First-principles data

According to harmonic transition-state theory on optB88-vdW//rev-vdW-DF2, the reaction Ru(CH2CHCH2)2(cod)* + O* → Ru(CH2CHCH2)(cod)* + CH2CHCH2O* on Ru(0001) precovered with 7.5 O per nm² (1.59 nm² cell, cod: 1,5-cyclooctadiene) (remark: the same calculation in rev-vdW-DF2 missed its lab check on clean surfaces' barriers; the barrier may be too high, as the path starts above the reactants' lowest state; only an estimate, as no saddle converged; may be too fast, as any rise to the separated fragments isn't counted) has a log10 k_fwd (s⁻¹ per site, unit coverages) at 200 °C of -2.5, a log10 k_fwd (s⁻¹ per site, unit coverages) at 300 °C of 0.2 and a log10 k_fwd (s⁻¹ per site, unit coverages) at 400 °C of 2.1. According to harmonic transition-state theory on RPBE//rev-vdW-DF2, CH3OH* → CH3O* + H* on D0₂₃-ZrAl3(110), Al-terminated has a 200 °C forward rate constant, log10(k/s⁻¹) of 9.5, a 300 °C forward rate constant, log10(k/s⁻¹) of 10.1, a 400 °C forward rate constant, log10(k/s⁻¹) of 10.5, a log10(k_rev/s⁻¹) at 300 °C, per site at unit coverages of -0.4 and a log10 of the fraction of gas-phase collisions with the surface that lead to reaction at 300 °C of -3.5. According to harmonic transition-state theory on optB88-vdW//rev-vdW-DF2, the reaction (CH3)3CNH2* → CH3C(CH2)(CH3)NH2* + H* on Rh(111) precovered with 7.9 CO per nm² (1.01 nm² cell) (remark: the same calculation in rev-vdW-DF2 missed its lab check on clean surfaces' barriers; may be too fast, as any rise to the separated fragments isn't counted) has a 200 °C forward rate constant, log10(k/s⁻¹) of 5.2, a 300 °C forward rate constant, log10(k/s⁻¹) of 6.5 and a 400 °C forward rate constant, log10(k/s⁻¹) of 7.4. At the harmonic transition-state theory on optB88-vdW//rev-vdW-DF2 level, the reaction SiClI* → SiI* + Cl* on Si/Ti-terminated C54-TiSi2(131) (axes a < b < c) (remark: the same calculation in rev-vdW-DF2 missed its lab check on barriers; no saddle was found on the path) shows a 200 °C forward rate constant, log10(k/s⁻¹) of 13.0, a 300 °C forward rate constant, log10(k/s⁻¹) of 13.1, a 400 °C forward rate constant, log10(k/s⁻¹) of 13.1 and a log10(k_rev/s⁻¹) at 300 °C, per site at unit coverages of 7.4. According to harmonic transition-state theory on optB88-vdW//rev-vdW-DF2, the reaction Ni(dmap)2* + H* → Ni(dmap)* + Hdmap* on Ni/Si-terminated NiSi(010) (axes b < a < c) (Hdmap: 1-dimethylamino-2-propanol, dmap: 1-dimethylamino-2-propoxide) (remark: the same calculation in rev-vdW-DF2 missed its lab check on barriers; the surface itself rearranges; the path's real top is probably higher; only an estimate, as no saddle converged) has a log10 k_fwd (s⁻¹ per site, unit coverages) at 200 °C of 2.3, a log10 k_fwd (s⁻¹ per site, unit coverages) at 300 °C of 3.9, a log10 k_fwd (s⁻¹ per site, unit coverages) at 400 °C of 5.1 and a log10(k_rev/s⁻¹) at 300 °C, per site at unit coverages of -0.4. At the harmonic transition-state theory on RPBE//rev-vdW-DF2 level, the reaction Cu(Me-amd)* → Cu(CH3NC(CH3)NCH2)* + H* on Al-terminated θ-CuAl2(001) precovered with 21.9 Cu per nm² (1.46 nm² cell, Me-amd: N,N'-dimethylacetamidinate) (remark: the surface itself rearranges; the layer rearranges into a lower form than its reference; an adsorbed state may be short-lived; the layer has a lower arrangement that the search missed; counts from the reactant's rearranged layer; the top may be too high, as its layer is in a higher form than the reactant's; the layer is metastable; may be too fast, as any rise to the separated fragments isn't counted) shows a 200 °C forward rate constant, log10(k/s⁻¹) of -5.1, a 300 °C forward rate constant, log10(k/s⁻¹) of -2.0 and a 400 °C forward rate constant, log10(k/s⁻¹) of 0.1. At the harmonic transition-state theory on r²SCAN+rVV10//rev-vdW-DF2 level, the reaction CH3OH* → CH3* + OH* on Mo(110) precovered with 1.8 CH2CHCHCH2 per nm² (1.12 nm² cell) (remark: the same calculation in rev-vdW-DF2 missed its lab check on clean surfaces' barriers; the layer has a lower arrangement that the search missed) shows a 200 °C forward rate constant, log10(k/s⁻¹) of 4.5, a 300 °C forward rate constant, log10(k/s⁻¹) of 6.2, a 400 °C forward rate constant, log10(k/s⁻¹) of 7.4 and a log10(k_rev/s⁻¹) at 300 °C, per site at unit coverages of -13.4. According to harmonic transition-state theory on RPBE//rev-vdW-DF2, the reaction CH4* → CH3* + H* on Al-terminated Al3Ta(110) precovered with 8.6 CH3 per nm² (1.4 nm² cell) (remark: the layer has a lower arrangement that the search missed; the layer rearranges into a higher form than its reference, and a lower one may exist) has a 200 °C forward rate constant, log10(k/s⁻¹) of -23.5, a 300 °C forward rate constant, log10(k/s⁻¹) of -17.7, a 400 °C forward rate constant, log10(k/s⁻¹) of -13.7 and a log10 γ (reaction probability per gas-phase collision with the surface, no blocking by the layer, 300 °C) of -30.9.